DFT results

Calculations on monoclinic PtNiCu2 (C2/m) with SevenNet-0 (machine-learned potential) (remark: without LO-TO splitting) yield a top zone-centre optical mode of 252 cm⁻¹.
Calculations on orthorhombic ordered Ga0.25Sc0.75N (Pmm2) (at p = 2 GPa) with DFT (PBE) (remark: without LO-TO splitting) yield a top zone-centre optical mode of 653 cm⁻¹.
With DFT (PBEsol), we obtain for CdZnSe2 (R3m) (on the lattice of MgZnSe2) (remark: without LO-TO splitting) a top zone-centre optical mode of 226 cm⁻¹.
Calculations on rhombohedral ordered Al0.8In0.2N (R-3m) with DFT (PBEsol) (remark: without LO-TO splitting) yield a top zone-centre optical mode of 787 cm⁻¹.
Calculations on ε-Fe with EAM (force field) (remark: without LO-TO splitting) yield a top zone-centre optical mode of 251 cm⁻¹.
With AM05, we obtain for tetragonal HfGeO4 (I-4m2) (at p = 6 GPa) (remark: without LO-TO splitting) a top zone-centre optical mode of 770 cm⁻¹.
Calculations on tetragonal SrAg2Si2 (I4/mmm) (+1% biaxial strain parallel to (001)) with DFT (PBEsol) (remark: without LO-TO splitting) yield a top zone-centre optical mode of 397 cm⁻¹.
With PET-OMat-S (machine-learned potential), we obtain for TiNbCo4Al2 (Pmm2) (remark: without LO-TO splitting) a top zone-centre optical mode of 404 cm⁻¹.
With DFT (PBE), we obtain for TiAl (P-6m2) (remark: without LO-TO splitting) a top zone-centre optical mode of 336 cm⁻¹.
Calculations on tetragonal MnFePtNi (P4mm) with DFT (PBEsol) (remark: without LO-TO splitting) yield a top zone-centre optical mode of 266 cm⁻¹.
With SevenNet-0 (machine-learned potential), we obtain for ZrHf3O8 (Immm) (remark: without LO-TO splitting) a top zone-centre optical mode of 734 cm⁻¹.
With DFT (PBEsol), we obtain for orthorhombic WGeO4 (Cmmm) (remark: without LO-TO splitting) a top zone-centre optical mode of 736 cm⁻¹.
Calculations on AgIn (C2/m) with DFT (PBEsol) (remark: without LO-TO splitting) yield a top zone-centre optical mode of 161 cm⁻¹.
Calculations on tetragonal Pd5ZnSe (P4/mmm) with MACE-MPA-0 (machine-learned potential) (remark: without LO-TO splitting) yield a top zone-centre optical mode of 182 cm⁻¹.
With DFT (PBE), we obtain for omega-phase Ti (remark: without LO-TO splitting) a top zone-centre optical mode of 215 cm⁻¹.
Calculations on h-TiAl2 (+1.5% strain applied along the [001] axis) with MEAM (force field) (remark: without LO-TO splitting) yield a top zone-centre optical mode of 370 cm⁻¹.
Calculations on monoclinic NaScZn4P4 (P2/m) with PET-OMat-S (machine-learned potential) (remark: without LO-TO splitting) yield a top zone-centre optical mode of 330 cm⁻¹.
Calculations on trigonal Rh3Si2 (P-3m1) (-2% biaxial strain parallel to (0001)) with MACE-MPA-0 (machine-learned potential) (remark: without LO-TO splitting) yield a top zone-centre optical mode of 368 cm⁻¹.
With PET-OMat-S (machine-learned potential), we obtain for monoclinic HfTiMo2Si4 (Pm) (remark: without LO-TO splitting) a top zone-centre optical mode of 423 cm⁻¹.
With PET-OMAD-S (machine-learned potential), we obtain for tetragonal ordered MgTe0.5S0.5 (P-4m2) (remark: without LO-TO splitting) a top zone-centre optical mode of 302 cm⁻¹.
With SevenNet-l3i5 (machine-learned potential), we obtain for tetragonal NiIn4 (I4/mmm) (remark: without LO-TO splitting) a top zone-centre optical mode of 127 cm⁻¹.
With DFT (PBE), we obtain for rhombohedral Zn2SnGeO6 (R3) (remark: without LO-TO splitting) a top zone-centre optical mode of 664 cm⁻¹.
Calculations on trigonal TaNbCr2Al2C2 (P3m1) with SevenNet-l3i5 (machine-learned potential) (remark: without LO-TO splitting) yield a top zone-centre optical mode of 593 cm⁻¹.
Calculations on tetragonal Ba3ZrNb2O9 (P4/mmm) with SevenNet-l3i5 (machine-learned potential) (remark: without LO-TO splitting) yield a top zone-centre optical mode of 519 cm⁻¹.